DFT results

HISS predicts that Hf-site Sn paired with interstitial H in monoclinic HfO$_{2}$ (space group P2$_{1}$/c, No. 14) (total magnetic moment 1 μB for q = 0 and 0 μB for q = -1, metastable configuration at q = 0) (remark: one charge is never the lowest (negative U); it has rearranged away from the named sites; such values missed their lab check) has a vertical PL energy, conduction band electron captured by the defect at q = 0 of 1.30 eV and an E$_{opt}$ (vertical), electron photoionization to the conduction band from charge -1 of 5.16 eV.